Simulation summary

| Formula | Functional | Remark | Result |
|---|---|---|---|
| ring opening of adsorbed cyclo[CCCH(O)CHCHCH] to CHCHCHCCCHO* on Ru(10-11) | harmonic transition-state theory on optB88-vdW//rev-vdW-DF2 | the same calculation in rev-vdW-DF2 missed its lab check on barriers | log10(k1/s⁻¹), forward step, T = 200 °C 5.8; log10(k1/s⁻¹), forward step, T = 300 °C 7.2; log10(k1/s⁻¹), forward step, T = 400 °C 8.2; common logarithm of the rate constant of the back reaction in s⁻¹ at 300 °C -0.3 |
| the reaction MoCp(CO)2(NO)* + O* → Mo(cyclo[CCHCHCHCH])(CO)2(NO)* + OH* on Mo(111) | harmonic transition-state theory on rev-vdW-DF2 | this method missed its lab check on barriers; further bonds break past the saddle | common logarithm of the rate constant of the forward reaction in s⁻¹ per site, at 200 °C and unit coverages 1.4; common logarithm of the rate constant of the forward reaction in s⁻¹ per site, at 300 °C and unit coverages 3.4; common logarithm of the rate constant of the forward reaction in s⁻¹ per site, at 400 °C and unit coverages 4.8; log10 of the backward rate constant in site⁻¹ s⁻¹ at 300 °C and unit coverages 12.4 |